Crystal & Symmetry & Case & Functional & Remark & Result \\
\hline
OsCuO3 & R-3 & - & rVV10+U & doubtful: a missing or small moment may come from starting with too little spin, or none & density of states within about 0.2 eV of the Fermi level 0.771 states/eV per atom \\
MoNi$_3$ & P6$_3$/mmc, hexagonal & - & GAM & - & density of states within about 0.2 eV of the Fermi level 1.250 states/eV per atom; energy relative to the Pmmn structure 57.54 meV/atom \\
AgSn & R-3m, rhombohedral & - & PBEsol+D3(BJ) & - & density of states within about 0.2 eV of the Fermi level 0.337 states/eV per atom; mean Fermi velocity 12.50 10⁵ m/s \\
UIrGa$_5$ & P4/mmm, tetragonal & under uniaxial strain of +1.5% in the [100] direction & r²SCAN & - & density of states within about 0.2 eV of the Fermi level 0.427 states/eV per atom; energy relative to the unstrained cell 2.621 meV/atom; uniaxial stress, positive in tension 3.111 GPa \\